Computed values

crystal & symmetry & case & method & remark & total energy with respect to the P4/mmm-ordered phase [meV/atom] \\
\hline
Pb3CdSe4 & I4/mmm & I4mm order & HSE06 & doubtful: it includes the strain energy of another functional's geometry & 4.158 \\
Ir$_3$CuAl$_4$ & #139 & 50% unlike-species pairs, I4/mmm ordering & OFR2 & doubtful: it includes the strain energy of another functional's geometry & -1.028 \\
Y$_3$ZnGa$_2$ & #139 & 56% unlike-species pairs, I4/mmm ordering & PET-MAD-S 1.6 (machine-learned potential) & - & -13.83 \\
GdZn$_2$SiGe & #129 & - & r2SCAN & doubtful: it includes the strain energy of another functional's geometry & 7.554 \\